* FePd6Bi [Fm-3m]: DFT (r2SCAN) bulk modulus B_0 163 GPa
* AuZn2Sn4 [R-3m]: DFT (r2SCAN) ratio of absorption cross-section to particle volume for a small sphere suspended in water at wavelengths of 400 to 700 nm 9.6 μm²/μm³, ratio of absorption cross-section to particle volume for a small sphere suspended in water at wavelengths of 700 to 1350 nm 1.9 μm²/μm³